orthorhombic CaSnO3 (140) / r²SCAN / surface energy: 1.51 J/m2
Ba4Bi2O (space group I4mm, #107), element: Ba / r2SCAN, initial state alone / mean initial-state estimate of the Ba 3d5/2 binding energy: 779.23 eV / range of the initial-state estimates of Ba 3d5/2 over the sites: 0.89 eV